Simulation summary

- KNaAu2 in P4/mmm, (110) surface, 5.3 Å film: GGA-PBE surface energy 0.22 J/m2
- Al₃AsP₂ in P3m1, neutral Al-on-P antisite (Al(P)) (site 1 of 2), 24-site supercell, all Δμ = 0 relative to the elemental phases: PET-OMat-S (machine-learned potential) formation energy 3.83 eV
- lanthanum metal (La), (10-10) film, ~10 Å thick, outermost La replaced by Sc: GGA-PBEsol work function 3.34 eV
- (112̄0) K₂PtC₂ surface in P3̄m1, slab thickness = 5.2 Å: GGA-PBE surface energy 0.27 J/m2
- HfSnTeSSe₂, sheet: GGA-PBE mean distance to the nearest neighbour 2.661 Å, height between the outermost atoms 3.550 Å, lattice constant a 7.669 Å, lattice constant b 7.678 Å, mean distance from S to its 3 nearest neighbours 2.597 Å, mean distance from Te to its 3 nearest neighbours 2.982 Å
- (110) In₄AlN₅ surface in C2/m, slab thickness = 6.1 Å: PBE+D3(BJ) calculated band gap 0.00 eV
- ScAlN2 in Pna21, (010) surface, 6.8 Å film: r²SCAN ionization energy 4.75 eV
- LaIn₂ScO₆ in R3: SevenNet-0 (machine-learned potential) shear modulus (Hill average) 50.84 GPa, Young's modulus (Hill average) 135.1 GPa, elastic constant C11 228.5 GPa, elastic constant C12 120.7 GPa, elastic constant C13 88.11 GPa, elastic constant C33 162.9 GPa
- CuGaAl in F-43m: LDA density of states within about 0.2 eV of the Fermi level 0.289 states/eV per atom, mean Fermi velocity 11.68 10⁵ m/s
- Be₂Pb₂AsP₃ in R3m: GGA-PBEsol density 5.849 g/cm³, mean distance to the nearest neighbour 2.329 Å, lattice constant a 3.887 Å, lattice constant c 39.08 Å, mean distance from As to its nearest neighbour 2.305 Å, mean distance from P to its nearest neighbour 2.238 Å
- (112̄0) CrPtTe₂ surface in P3̄m1, slab thickness = 4.2 Å: LDA (remark: doubtful: it includes the strain energy of another functional's geometry) surface energy 0.40 J/m2
- Al₂PAs in Pmn2₁: GGA-PBEsol (remark: doubtful) hole mass (harmonic mean over directions) 0.448 m_e
- magnesium monosulfide (MgS) in P6₃mc, Cu on the Mg site (Cu(Mg)) (site 1 of 2), 1 of 16 replaced: r2SCAN+rVV10 (remark: doubtful: it includes the strain energy of another functional's geometry) substitution energy 3.70 eV
- NiFe, (001) film, ~8 Å thick ({311} of the parent cubic lattice), outermost Fe replaced by Mn: GGA-PBEsol density of states within about 0.2 eV of the Fermi level 0.879 states/eV per atom, spin polarisation near the Fermi level -42.05 %, largest spin moment on one atom 3.577 μB
- Mn2Fe3Co3 in R-3m: GGA-PBE calculated band gap 0.00 eV
- Mn3Ir in P63/mmc, (10-10) surface, 13.4 Å film: GGA-PBE (remark: doubtful) work function 4.84 eV
- (110) chalcopyrite silver gallium disulfide surface, slab thickness = 8.2 Å: rev-vdW-DF2 electron affinity 4.62 eV
- CaCuP in P6₃/mmc, Ni on the Cu site (Ni(Cu)), 1 of 8 replaced: GGA-PBE lattice constant a 4.013 Å, lattice constant c 8.006 Å, mean distance from the doped site to its 3 nearest neighbours 2.271 Å, change in volume per atom -0.410 %
- MoReS₄ in C2/m, sheet, 2 monolayers: LDA work function 4.53 eV
- NiClI in R3m: HSE largest spin moment on one atom 1.546 μB
- wurtzite AlN in P63mc, (10-10) surface, 16.2 Å film: MEAM (force field) surface energy 1.61 J/m2
- Ti₂WSi₆ in C222, neutral Ti-on-W antisite (Ti(W)), 36-site supercell, all Δμ = 0 relative to the elemental phases: GGA-PBEsol formation energy -0.61 eV
- titanium monoaluminide (TiAl) in C2/m, Nb on the Ti site (Nb(Ti)), 1 of 18 replaced: r²SCAN substitution energy 0.34 eV
- LaYO2I2 in Imma: LDA calculated band gap 3.39 eV
- Ag3As in P63/mmc, (0001) surface, 7.2 Å film: GGA-PBE density of states within about 0.2 eV of the Fermi level 0.418 states/eV per atom
- LuZrPt₄ in C2/m: r²SCAN density of states within about 0.4 eV of the Fermi level 0.604 states/eV per atom
- (100) Sr₂ScVO₆ surface in I4/m, slab thickness = 11.1 Å: LDA (remark: doubtful: it includes the strain energy of another functional's geometry) surface energy 1.29 J/m2
- copper diphosphide (CuP₂) in P2₁/c, (001) surface plane, slab thickness = 7.0 Å: PBE+D3(BJ) (remark: doubtful: it includes the strain energy of another functional's geometry) surface energy 1.70 J/m2
- (0001) phenacite-type trigermanium tetranitride surface, slab thickness = 7.7 Å: GGA-PBEsol electron affinity 5.14 eV
- (010) CaCdZn surface in Ima2, slab thickness = 16.0 Å: GGA-PBE mean distance to the nearest neighbour 2.848 Å, distance between the film's outermost nuclei 14.74 Å, shortest distance between two atoms 2.608 Å
- SnSSe in P6₃mc, sheet, 2 monolayers: LDA+SOC (remark: doubtful) electron affinity 5.94 eV
- (001) baddeleyite-type TaNO surface, slab thickness = 5.2 Å: r²SCAN surface energy 1.60 J/m2